Calculated properties

## amorphous InGaZnO4, O atom (neighbours Ga at 1.88 Å (which has 4 O), Zn at 2.04 Å (4 O), In at 2.11 Å (5 O), Zn at 2.37 Å (4 O); 2.05 Å from the defect) at an O vacancy (charge +2; the missing O was bonded to 2 In and 2 Zn; nearest metals Zn at 2.1 Å, In at 2.3 Å, In at 2.4 Å, Zn at 2.6 Å and Ga at 3.2 Å)
LAK ΔSCF on r2SCAN geometries results
remark: not checked against measurements; a learned potential made the glass; without the cell's charged background, about 0.2 eV higher per unit of positive charge
EB(O 1s) − ⟨EB(O 1s, defect-free film)⟩: 0.53 eV

## amorphous phase of In-Ga-Zn-O with 2:1:1 cation stoichiometry, O atom (of a hydroxyl; neighbours In at 2.20 Å (which has 5 O), Zn at 2.27 Å (4 O), In at 2.49 Å (6 O); H at 0.977 Å; 0.98 Å from the defect) at interstitial H (charge +1; as a hydroxyl; nearest metals Zn at 2.6 Å, In at 2.6 Å, In at 2.6 Å, Zn at 3.0 Å and Ga at 3.0 Å)
HSE06 ΔSCF on r2SCAN geometries results
remark: a learned potential made the glass; without the cell's charged background, about 0.2 eV higher per unit of positive charge
EB(O 1s) − ⟨EB(O 1s, defect-free film)⟩: 1.55 eV

## 0.25 ML O(hcp)/Ru(0001)-(2×2), O atom (in C9H9O3Ru; bonded to C, and to Ru of the surface; one of 2 alike) of the adsorbed product of the step Ru(dmbd)(CO)3 → C9H9O3Ru* + H* (Ru(dmbd)(CO)3 dissociates at a C-H bond of one of the diene's methyls; dmbd = 2,3-dimethylbutadiene), adsorbed at an areal density of 0.99/nm²
r2SCAN ΔSCF on r2SCAN+rVV10 geometries results
remark: not checked against measurements; the product may have lower forms
O 1s binding energy shift vs. C-bonded O in gaseous Ru(dmbd)(CO)3 after adding the work function of the surface without the adsorbate: -2.98 eV
initial-state part of the O 1s shift (relative to O bonded to C in gaseous Ru(dmbd)(CO)3, after adding the adsorbate-free surface's work function): -0.02 eV
final-state (screening) part of the O 1s shift (relative to O bonded to C in gaseous Ru(dmbd)(CO)3, after adding the adsorbate-free surface's work function): -2.96 eV

## m-HfO2, As_Hf defect, charge +1, atom: O with 1 As at 1.81 Å and 2 Hf at 2.13 to 2.20 Å, 1.8 Å from the defect
r2SCAN ΔSCF results
remark: such values missed their lab check
O 1s XPS chemical shift vs. the equivalent site in the defect-free crystal: 0.91 eV
ΔEB(O 1s) relative to the perfect-crystal O site average: 0.67 eV
initial-state term of ΔEB(O 1s) (defective minus perfect crystal, same site): 0.93 eV
final-state term of the O 1s CLS (referenced to the equivalent site in the defect-free bulk): -0.02 eV